formula, symmetry, case, method, remark, result, experimental value
ZnPtTi2, "P4mm, no. 99", -, MACE-MPA-0 (machine-learned potential), -, ΔE_f -0.52 eV/atom, -
CaTiO3 (calcium titanate), "P4mm, no. 99", on the lattice of PbTiO3, PBEsol, doubtful, static k value 37.4, "unstrained CaTiO3 (Pnma): static permittivity 165 (293 K, approximate value)"
InGa2P3, "P3m1, no. 156", -, GLLB-SC, -, orientationally averaged effective hole mass (harmonic average) 0.245 m0, -
NbAgLi2O4, "P-6m2, no. 187", at 12 GPa, PBE, -, average volume per atom 11.6 Å3/atom, -
anti-Ruddlesden-Popper Sr4P2O, I4/mmm, -, r2SCAN, -, ΔE_f -1.78 eV/atom, -
PdPtFe2, "Cmmm, no. 65", -, LDA (VWN), -, magnetic moment per atom 1.59 μB per atom, -
SnPb, "I-4m2, no. 119", -, optB88-vdW, -, minimum optical phonon frequency ω_min at the Γ point (imaginary modes negative) 28.03 cm-1, -
GeSiO4, "Pmma, no. 51", -, r2SCAN, -, ΔE_f -2.33 eV/atom, -
CuPt-ordered AlGaAs2, -, at 0.5 GPa, PBE, without LO-TO splitting, highest optical phonon frequency at Γ 352 cm-1, -
Na2VNO6, R32, -, PBEsol, doubtful, effective mass of electrons 7.67 m0, -
Al2AsSb, "P3m1, no. 156", "-3% biaxial strain in the (0001) plane, other dimensions held", HSE06@PBE, -, computed smallest valence-to-conduction band gap at the same k-point 1.282 eV, -
Bi2Ca4O, "I4/mmm, no. 139", -, PBE0@PBE, -, computed E_gap 2.25 eV, -
Bi2VMnBr2, "Pm, no. 6", -, PBEsol, not the ground state, calculated density 7.523 g/cm^3; average nearest-neighbor distance 2.626 angstrom; lattice constant a 6.250 angstrom; unit-cell parameter b 3.480 angstrom; c-axis lattice parameter 6.943 angstrom; interaxial angle β in the conventional cell 92.06 degrees, -
IrCr3, "Pm-3n, no. 223", -, LDA, doubtful, average DOS within approximately ±0.2 eV of the Fermi level 1.414 states/eV per atom, -
Mn2AuAgAs2, "P-4m2, no. 115", -, PBE, -, average DOS within approximately ±0.2 eV of the Fermi level 0.443 states/eV per atom; degree of spin polarisation around E_F -12.25 %; maximum local spin moment 3.418 μ_B, -
ZnCdTe2, "P-4m2, no. 115", -2.4% biaxial strain in the (110) plane, r2SCAN, -, effective mass of electrons 0.10 m0, -